We ran DFT-HSE06 on a Ga vacancy near the interface of Al2SiO5 on GaN(0001) (6.1 Å into the GaN from interface 1, the Ga face, (0001), of GaN against Al2SiO5, at a site bonded to 4 N) (remark: one site in one model; the defect moves or rebonds away from this site; not converged with the cell's size; this method missed its lab check) and found that its vertical level above valence band of GaN (charge +4 to +3) is 0.80 eV, its relaxation energy after the vertical transition (charge +4 to +3) is 0.71 eV, its vertical level above valence band of GaN (charge +3 to +4) is -0.60 eV, its relaxation energy after the vertical transition (charge +3 to +4) is 0.70 eV and its mass-weighted displacement ΔQ between the charge states (+4/+3) is 2.2 amu^½ Å.

When an N vacancy near the interface of Si3N4 on GaN(1-100) (4.1 Å into the amorphous Si3N4 from interface 2, at a site bonded to 3 Si) is calculated with DFT-HSE06 (remark: one site in one model; one charge is only metastable; this method missed its lab check; includes rebonding), the vertical level above valence band of GaN (charge -1 to 0) is 1.73 eV, the relaxation energy after the vertical transition (charge -1 to 0) is 2.02 eV and the mass-weighted displacement ΔQ between the charge states (0/-1) is 5.0 amu^½ Å.

We ran DFT-HSE06 on Ga vacancy (V_Ga) near the heterojunction of pseudomorphic Al₀.₅Ga₀.₅N with GaN(0001) (in Al₀.₅Ga₀.₅N, 1.6 Å from interface 1 (GaN (0001), Ga face, against Al₀.₅Ga₀.₅N), 4 N first neighbours) (remark: one site in one model; this method missed its lab check) and found that its vertical level above valence band of GaN (charge 0 to -1) is 1.99 eV, its relaxation energy after the vertical transition (charge 0 to -1) is 0.63 eV, its vertical level above valence band of GaN (charge -1 to 0) is 0.82 eV, its relaxation energy after the vertical transition (charge -1 to 0) is 0.55 eV and its mass-weighted displacement ΔQ between the charge states (0/-1) is 1.9 amu^½ Å.

When oxygen vacancy near the HfO₂/GaN(0001) interface (amorphous HfO₂ on GaN(0001) (Ga face), interface no. 1, 3.3 Å from the interface into the HfO₂, site with 4 Hf nearest neighbours) is calculated with DFT-HSE06 (remark: one site in one model; a metastable level; not converged with the cell's size; this method missed its lab check; includes rebonding), the vertical level above valence band of GaN (charge +1 to 0) is 3.92 eV, the relaxation energy after the vertical transition (charge +1 to 0) is 1.03 eV, the vertical level above valence band of GaN (charge 0 to +1) is 1.72 eV, the relaxation energy after the vertical transition (charge 0 to +1) is 1.17 eV and the mass-weighted displacement ΔQ between the charge states (+1/0) is 6.0 amu^½ Å.

When Ga vacancy (V_Ga) near the heterojunction of pseudomorphic Al₀.₂₅Ga₀.₇₅N with GaN(0001) (in Al₀.₂₅Ga₀.₇₅N, 1.0 Å from interface 2 (GaN (0001̄), N face, against Al₀.₂₅Ga₀.₇₅N), 4 N neighbours) is calculated with DFT-HSE06 (remark: one site in one model; the defect moves or rebonds away from this site; not converged with the cell's size; this method missed its lab check), the vertical level above valence band of GaN (charge +4 to +3) is 0.74 eV, the relaxation energy after the vertical transition (charge +4 to +3) is 0.72 eV and the mass-weighted displacement ΔQ between the charge states (+4/+3) is 2.0 amu^½ Å.

When N_O near the SiO₂/GaN heterointerface on the polar faces (amorphous SiO₂ on GaN(0001) (Ga face), interface no. 1, 2.3 Å from the interface into the SiO₂, site with 2 Si nearest neighbours) is calculated with DFT-HSE06 (remark: one site in one model; this method missed its lab check; includes rebonding), the vertical level above valence band of GaN (charge 0 to -1) is 3.45 eV, the relaxation energy after the vertical transition (charge 0 to -1) is 1.51 eV, the vertical level above valence band of GaN (charge -1 to 0) is 0.21 eV, the relaxation energy after the vertical transition (charge -1 to 0) is 1.74 eV and the mass-weighted displacement ΔQ between the charge states (0/-1) is 10.3 amu^½ Å.